Simulation summary

Within DFT-r2SCAN, the Ti 2p photoelectron line of B11 TiAg (reference: titanium, in space group 194) is found to have a binding energy from the Fermi level of 453.96 eV, a binding energy shift of 0.16 eV, an initial state part of the shift of 0.12 eV and a screening part of the shift of 0.04 eV. The Si 2p photoelectron line of τ4-FeAl3Si2 (No. 60) (reference: silicon, in space group 227) was studied in DFT-r2SCAN, where its binding energy from the Fermi level equals 98.95 eV, its binding energy shift equals 0.16 eV, its initial state part of the shift equals 0.59 eV and its screening part of the shift equals -0.43 eV. Within DFT-r2SCAN, the W 4f photoelectron line of hexagonal WC (No. 187) (reference: tungsten, in space group 229) is found to have a binding energy from the Fermi level of 31.38 eV, a binding energy shift of -0.02 eV, an initial state part of the shift of -0.19 eV and a screening part of the shift of 0.18 eV. Within DFT-HSE06, the Ta 4f7/2 photoelectron line of Ti7TaC8 (No. 225) is found to have a binding energy from the Fermi level of 22.91 eV. The N 1s photoelectron line of Ti7TaN8 (No. 225) (reference: TiN, in space group 225) was studied in DFT-r2SCAN, where its binding energy from the Fermi level equals 397.40 eV, its binding energy shift equals 0.23 eV, its initial state part of the shift equals 0.17 eV and its screening part of the shift equals 0.06 eV. Within DFT-r2SCAN, the Ni 2p photoelectron line of Ni20Sn3B6 (No. 225) (reference: NiAl, in space group 221) is found to have a binding energy from the Fermi level of 852.51 eV, a binding energy shift of -0.29 eV, an initial state part of the shift of -0.07 eV and a screening part of the shift of -0.21 eV. The Al 2p3/2 photoelectron line of L12 TiAl3 (No. 221) was studied in DFT-HSE06, where its binding energy from the Fermi level equals 72.86 eV. Within DFT-r2SCAN, the C 1s core level of Ni3C (R-3c) (reference: graphite, in space group 194) is found to have a binding energy from the Fermi level of 283.53 eV, a binding energy shift of -0.87 eV, an initial state part of the shift of 0.44 eV and a screening part of the shift of -1.30 eV. Within DFT-HSE06, the Zr 3d5/2 photoelectron line of ZrSi2 (No. 63) is found to have a binding energy from the Fermi level of 178.25 eV. Within DFT-r2SCAN, the Al 2p photoelectron line of FeAl6 (No. 63) (reference: aluminium, in space group 225) is found to have a binding energy from the Fermi level of 72.66 eV, a binding energy shift of -0.04 eV, an initial state part of the shift of -0.22 eV and a screening part of the shift of 0.18 eV. The Nb 3d photoelectron line of BaNb4O6 (No. 123) (reference: niobium, in space group 229) was studied in DFT-r2SCAN, where its binding energy from the Fermi level equals 204.16 eV, its binding energy shift equals 1.86 eV, its initial state part of the shift equals 1.81 eV and its screening part of the shift equals 0.05 eV. Within DFT-r2SCAN, the N 1s photoelectron line of antiperovskite Mn4N (reference: TiN, in space group 225) is found to have a binding energy from the Fermi level of 397.77 eV, a binding energy shift of 0.60 eV, an initial state part of the shift of 0.62 eV and a screening part of the shift of -0.03 eV.